Within DFT (PBE), molybdenum mononitride (P63/mmc, No. 194) is found to have a density of electronic states g(E) within roughly 0.2 eV on either side of the Fermi level of 0.381 states/eV per atom.
A sheet of CuSnO2 (P4mm) (4 layers) was studied in DFT (PBE) (remark: doubtful), where its density of electronic states g(E) within roughly 0.2 eV on either side of the Fermi level equals 0.414 states/eV per atom.
Within DFT (PBEsol), the (100) facet of FeNi6 (C2/m, No. 12) (4.1 Å film) is found to have a density of electronic states g(E) within roughly 0.2 eV on either side of the Fermi level of 1.540 states/eV per atom, a spin polarisation in the vicinity of the Fermi level of -77.16 % and a maximum local spin moment of 2.766 μB.
Zr3Ga2 (P4/mbm, No. 127) was studied in DFT (r2SCAN), where its density of electronic states g(E) within roughly 0.2 eV on either side of the Fermi level equals 1.014 states/eV per atom.
A (111)-oriented film of gold (about 12 Å thick, with Pt for the outermost Au) was studied in LDA+SOC (remark: doubtful), where its density of electronic states g(E) within roughly 0.2 eV on either side of the Fermi level equals 0.627 states/eV per atom.
Within DFT-LDA, the (001) surface of Fe3Ni2 (Immm) (13.1 Å film) is found to have a density of electronic states g(E) within roughly 0.2 eV on either side of the Fermi level of 1.151 states/eV per atom, a spin polarisation in the vicinity of the Fermi level of -26.91 % and a maximum local spin moment of 2.444 μB.
Within DFT (PBE), a (101)-oriented film of titanium diantimonide (about 11 Å thick, with Sn for the outermost Sb) is found to have a density of electronic states g(E) within roughly 0.2 eV on either side of the Fermi level of 0.638 states/eV per atom.
hcp Ag (P63/mmc) was studied in AM05, where its density of electronic states g(E) within roughly 0.2 eV on either side of the Fermi level equals 0.293 states/eV per atom and its avg. Fermi velocity v_F equals 13.12 10⁵ m/s.
Within DFT (r2SCAN), the (100) facet of MgAl2 (Cmcm, No. 63) (8.3 Å film) (remark: doubtful) is found to have a density of electronic states g(E) within roughly 0.2 eV on either side of the Fermi level of 0.330 states/eV per atom.
Within DFT (PBE), the (10-10) facet of Hf2NbN3 (P-3m1, No. 164) (11.0 Å film) is found to have a density of electronic states g(E) within roughly 0.2 eV on either side of the Fermi level of 0.402 states/eV per atom.
Within DFT (PBE), the (110) facet of CsCl-type ruthenium monosilicide (10.4 Å film) is found to have a density of electronic states g(E) within roughly 0.2 eV on either side of the Fermi level of 0.374 states/eV per atom.
Within DFT-LDA, a (001) film of MoGe2 (about 12 Å thick, with Al for the outermost Ge) is found to have a density of electronic states g(E) within roughly 0.2 eV on either side of the Fermi level of 0.770 states/eV per atom.
The (100) facet of FeCoB2 (Pmn21, No. 31) (4.5 Å film) was studied in DFT (PBEsol), where its density of electronic states g(E) within roughly 0.2 eV on either side of the Fermi level equals 0.644 states/eV per atom, its spin polarisation in the vicinity of the Fermi level equals -44.62 % and its maximum local spin moment equals 1.646 μB.
Within DFT (PBEsol), the (010) facet of Ti3NbCN3 (Cm, No. 8) (7.5 Å film) is found to have a density of electronic states g(E) within roughly 0.2 eV on either side of the Fermi level of 0.476 states/eV per atom.
A (110) film of NaBi (about 12 Å thick ({100} on the underlying cubic axes)) was studied in DFT-LDA (remark: doubtful), where its density of electronic states g(E) within roughly 0.2 eV on either side of the Fermi level equals 0.611 states/eV per atom.
The (001) facet of B20 nickel monosilicide (8.9 Å film) was studied in DFT-LDA, where its density of electronic states g(E) within roughly 0.2 eV on either side of the Fermi level equals 0.318 states/eV per atom.